formula  case  functional  remark  shortest N-Si bond distance [Å]  longest N-Si bond distance [Å]  distance from surface N to the bonded Mg atom of the adsorbate [Å]
β-Si3N4(0001) surface with 6.0 NH2 and 6.0 NH groups per nm²  surface N atom (bonded to 2 Si, and to Mg of the adsorbate; 1.5 Å below the adsorbate-free surface's top heavy atom) beside the adsorbed product of the step N-H* + MgCp2 → N-Mg(C5H5)* + CpH, adsorbed at an areal density of 0.67/nm²  r2SCAN+rVV10  the product may have lower forms  1.66  1.67  2.00